crystal  system  method  mass-weighted displacement ΔQ between charge states +1 and 0 [amu^½ Å]  max. atomic displacement, +1/0 [Å]
monoclinic HfO2  hafnium self-interstitial (Hf_i), overall spin moment 1 μB when the defect charge is +1, 0 μB when it is 0, metastable arrangement when it is +1  hybrid DFT (HSE06)  3.13  0.15